Simulation summary

hydroxylated bixbyite In2O3(111), with 3.4 bridging OH per nm², etch step HF(g) → F (on 1 In) + H (on 1 O) (HF splitting its H-F bond, starting over In and O), 1.78 nm² cell | r2SCAN+rVV10 (remark: charges from the smooth valence density) | summed Bader partial charge of the atoms supplied by the gas (after reaction, before product desorption): -0.12 e
hydroxylated α-quartz SiO2(0001) (9.7 geminal silanols/nm²), etch step (*O)2SiF2 + CH3F(g) → (*O)SiF3 + *OCH3 (CH3F breaking the Si-O back bond), 1.44 nm² cell | r2SCAN+rVV10 (remark: charges from the smooth valence density) | summed Bader partial charge of the atoms supplied by the gas (after reaction, before product desorption): -0.24 e
(10-10) face of AlN with no preadsorbed species, etch step NF3(g) → 3 F (each on 1 Al) + N (on 1 Al and 1 N) (NF3 breaking its N-F bond), 0.93 nm² cell | r2SCAN+rVV10 (remark: charges from the smooth valence density) | summed Bader partial charge of the atoms supplied by the gas (after reaction, before product desorption): -2.91 e
clean (10-10) face of beta-Si3N4, etch step PF3(g) → F (on 1 Si) + PF2 (on 1 N), with the surface's N-Si and N-Si parted (PF3 breaking its P-F bond), 1.32 nm² cell | r2SCAN+rVV10 (remark: charges from the smooth valence density) | summed Bader partial charge of the atoms supplied by the gas (after reaction, before product desorption): -0.20 e
clean (110) InP, reaction AsH3(g) → AsH2* + H* (dissociative adsorption; AsH2 goes to the In atom and H to the P atom) at two bonded surface atoms (bare In and bare P), 1.47 nm² cell | r2SCAN+rVV10 (remark: charges from the smooth valence density) | total Bader charge of the atoms that came from the gas (at the transition state): -0.10 e | total Bader charge of the atoms that came from the gas (with the products adsorbed): -0.66 e
fluorinated monoclinic ZrO2(-111), with 18.0 F per nm², etch step HCl(g) → Cl (on 1 Zr) + H (on 1 O) (HCl splitting its H-Cl bond, starting over Zr and O), 1.33 nm² cell | r2SCAN+rVV10 (remark: the surface is metastable, as it has a lower form; charges from the smooth valence density) | summed Bader partial charge of the atoms supplied by the gas (after reaction, before product desorption): 0.11 e
(10-10) face of GaN with no preadsorbed species, etch step CH3Cl(g) → CH3 (on 1 N) + Cl (on 1 Ga) (CH3Cl breaking its C-Cl bond), 0.99 nm² cell | r2SCAN+rVV10 (remark: charges from the smooth valence density) | summed Bader partial charge of the atoms supplied by the gas (transition state): -0.13 e | summed Bader partial charge of the atoms supplied by the gas (after reaction, before product desorption): -0.27 e
fluorinated α-Al2O3(0001), with 5.1 terminal F and 5.1 bridging F per nm², etch step *AlF2 + HF(g) → *AlF2-F + H (on 1 O) (HF splitting its H-F bond), 1.37 nm² cell | r2SCAN+rVV10 (remark: charges from the smooth valence density) | summed Bader partial charge of the atoms supplied by the gas (transition state): -0.02 e
fluorinated rutile SnO2(110), with 4.7 terminal F and 4.7 bridging F per nm², etch step *SnF + HF(g) → *SnF-F + H (on 1 O) (HF splitting its H-F bond), 1.29 nm² cell | r2SCAN+rVV10 (remark: sensitive to the slab's thickness; charges from the smooth valence density) | summed Bader partial charge of the atoms supplied by the gas (transition state): -0.02 e | summed Bader partial charge of the atoms supplied by the gas (after reaction, before product desorption): 0.02 e
adsorbate-free amorphous InGaZnO4, etch step CF3I(g) → CF3 (on 1 O) + I (on 2 Zn) (CF3I breaking its C-I bond), 1.16 nm² cell | r2SCAN+rVV10 (remark: one patch of a glass that a learned potential made; charges from the smooth valence density) | summed Bader partial charge of the atoms supplied by the gas (transition state): 0.04 e | summed Bader partial charge of the atoms supplied by the gas (after reaction, before product desorption): 0.11 e
(100) face of MgO with no preadsorbed species, etch step CF3I(g) → CF3 (on 2 Mg and 1 O) + I (on 2 Mg) (CF3I breaking its C-I bond), 1.41 nm² cell | r2SCAN+rVV10 (remark: charges from the smooth valence density) | summed Bader partial charge of the atoms supplied by the gas (transition state): -0.45 e | summed Bader partial charge of the atoms supplied by the gas (after reaction, before product desorption): -0.37 e